First-principles data

Crystal; Symmetry; Functional; Largest lasting moment of a d shell in the paramagnet [μB]; Largest instantaneous moment of a d shell [μB]
Ti-Mn-Co compound TiMnCo2; P4/mmm; PBEsol+DMFT; 3.271; 3.484